Compound; Case; Method; Remark; d_min(As-Ni) at the As solute [angstrom]; d_min(As-Si) at the As solute [angstrom]; Bader charge of the As solute [e]; Voronoi atomic volume of segregated As [Å3]
As substituting for Si at the metastable form of the coincidence interface of Si-terminated NiSi2(111) with O-terminated α-quartz SiO2(0001); most energetically favourable site, 1 impurity atom per 0.88 nm², cell matching 7:4, misorientation 19.1°, strain on SiO₂ 2.4%/2.4%; DFT (r2SCAN); "an idealized interface, with no sites tried inside the SiO2; the partner has distorted; the clean interface may be only metastable"; 2.38; 2.72; -0.15; 23.4